Simulation summary

HfO<sub>2</sub> (hafnium oxide) (Pca2<sub>1</sub>), tungsten atom occupying a hafnium lattice site (WHf), spin magnetic moments of 2 and 1 μB in charge states -2 and -3, respectively
functional: DD-r²SCAN
remark: one charge is never the lowest (negative U)
mass-weighted displacement ΔQ between the charge states (-2/-3): 7.56 amu^½ Å
largest displacement of an atom between the charge states (-2/-3): 0.38 Å

silicon-I, complex formed by a substitutional sulfur atom and a substitutional germanium atom (SSi–GeSi), spin magnetic moments of 1 and 0 μB in charge states +1 and 0, respectively
functional: HISS
mass-weighted displacement ΔQ between the charge states (+1/0): 0.48 amu^½ Å
largest displacement of an atom between the charge states (+1/0): 0.05 Å

beta-silicon nitride, complex formed by the nitrogen vacancy and a hafnium atom occupying a silicon lattice site (VN–HfSi), N sublattice position coordinated by 3 Si atoms, mean separation 1.73 Å, total spin magnetization 1 μB (charge state 0), 0 μB (charge state -1)
functional: hybrid DFT (HSE06)
mass-weighted displacement ΔQ between the charge states (0/-1): 1.63 amu^½ Å
largest displacement of an atom between the charge states (0/-1): 0.11 Å